Computed values

Crystal, Symmetry, Case, experiment, Theory, Remark, Result
orthorhombic CuSb2Au, Cmmm, -, -, GGA-PBEsol, doubtful, mean Fermi velocity 11.84 10⁵ m/s
rhombohedral PdIr, R-3m, (0001) in-plane biaxial strain of +2.4%, -, r²SCAN, -, "mean Fermi velocity 4.152 10⁵ m/s; energy relative to the unstrained cell 26.04 meV/atom; mean in-plane stress, positive in tension 11.28 GPa"
cubic SbZn3, Pm-3m, using the TiZn3 cell parameters, -, GGA-PBEsol, doubtful, mean Fermi velocity 12.64 10⁵ m/s
simple cubic As, -, -, -, LDA (VWN), -, mean Fermi velocity 16.76 10⁵ m/s
trigonal TaSbBr, P3m1, -, -, DFT-LDA, -, mean Fermi velocity 4.971 10⁵ m/s
trigonal AuBSe2, P3m1, (0001) in-plane biaxial strain of -4.5%, -, rSCAN, doubtful, mean Fermi velocity 10.65 10⁵ m/s
orthorhombic In3Ga, Cmmm, (100) in-plane biaxial strain of -1.5%, -, GGA-PBEsol, doubtful, mean Fermi velocity 11.56 10⁵ m/s; energy relative to the unstrained cell 3.666 meV/atom
tetragonal CuIn, P4/mmm, -, -, GGA-PBE, doubtful, mean Fermi velocity 11.10 10⁵ m/s
SnCdSe2, P4/mmm, -1.2% uniaxial strain along [001], -, GGA-PBEsol, doubtful, mean Fermi velocity 6.825 10⁵ m/s
orthorhombic TaNbAsP, Imm2, (001) in-plane biaxial strain of +0.75%, -, GGA-PBEsol, -, mean Fermi velocity 3.458 10⁵ m/s
L12 LaSn3, Pm-3m, [001] axis strained uniaxially by +0.75%, -, r²SCAN, -, "mean Fermi velocity 6.497 10⁵ m/s; energy relative to the unstrained cell 0.171 meV/atom; uniaxial stress, positive in tension 0.302 GPa"
bcc Ba, -, -, -, r²SCAN, doubtful, mean Fermi velocity 3.768 10⁵ m/s
simple cubic Bi, Pm-3m, -, -, r2SCAN+rVV10, doubtful, mean Fermi velocity 17.32 10⁵ m/s
cubic NiAg, Pm-3m, -, -, TPSS, -, mean Fermi velocity 2.438 10⁵ m/s; largest spin moment on one atom 0.256 μB
L11 NiCu, -, (0001) in-plane biaxial strain of +2%, -, DFT-LDA, -, mean Fermi velocity 3.336 10⁵ m/s; largest spin moment on one atom 0.000 μB
AuCu3-type ScIn3, Pm-3m, -, -, GGA-PBE, doubtful, mean Fermi velocity 5.786 10⁵ m/s
orthorhombic PdNi3, Cmmm, [001] axis strained uniaxially by +1%, -, r²SCAN, doubtful, mean Fermi velocity 3.282 10⁵ m/s
MnTe, P63/mmc, at 3 GPa, "MnTe (NiAs type, P63/mmc) at ambient pressure: ordered moment 5 μB (for Mn)", GGA-PBE, -, mean Fermi velocity 3.074 10⁵ m/s; largest spin moment on one atom 3.495 μB
Pt, -, -, -, r²SCAN, -, mean Fermi velocity 4.293 10⁵ m/s
TiS2, P-3m1, +1% biaxial strain in the (0001) plane, -, PBE+D3(BJ), -, "mean Fermi velocity 3.115 10⁵ m/s; energy relative to the unstrained cell 1.575 meV/atom; mean in-plane stress, positive in tension 1.657 GPa"
cubic Sb, Pm-3m, -, -, SCAN, -, mean Fermi velocity 16.33 10⁵ m/s
hexagonal LaY, P-6m2, (0001) in-plane biaxial strain of +3.6%, -, DFT-LDA, -, "mean Fermi velocity 2.887 10⁵ m/s; mean in-plane stress, positive in tension 2.254 GPa"
cubic Mg2CeLa, Fm-3m, "ε_biax = +1% in the (001) plane, all other strains zero", -, GGA-PBEsol, -, "mean Fermi velocity 1.096 10⁵ m/s; largest spin moment on one atom 0.816 μB; energy relative to the unstrained cell 1.326 meV/atom; mean in-plane stress, positive in tension 0.756 GPa"
tetragonal Y2RhZn, P4/mmm, "ε_biax = +3% in the (001) plane, all other strains zero", -, GGA-PBE, doubtful, mean Fermi velocity 4.372 10⁵ m/s
TiN, -, -, -, revPBE, -, mean Fermi velocity 7.074 10⁵ m/s
Ag, Fm-3m, -, -, PBE+D3, -, mean Fermi velocity 14.17 10⁵ m/s
cubic Mg2CdPb, F-43m, using the Li2CdPb cell parameters, -, LAK, doubtful, mean Fermi velocity 9.439 10⁵ m/s
tetragonal RbLiAu2, P4/mmm, -, -, r²SCAN, doubtful, mean Fermi velocity 6.345 10⁵ m/s
tetragonal In2NSb, P-4m2, -, -, DFT-LDA, -, mean Fermi velocity 5.092 10⁵ m/s
hexagonal Hg, P6/mmm, "+1.6% uniaxial deformation along [0001], cell otherwise fixed", -, DFT-LDA, -, mean Fermi velocity 9.685 10⁵ m/s
rock-salt AgF, Fm-3m, [001] axis strained uniaxially by -2.4%, -, DFT-LDA, -, "mean Fermi velocity 2.381 10⁵ m/s; energy relative to the unstrained cell 1.047 meV/atom; uniaxial stress, positive in tension -1.121 GPa"
body-centered cubic Au, -, -, -, rev-vdW-DF2, doubtful, mean Fermi velocity 13.93 10⁵ m/s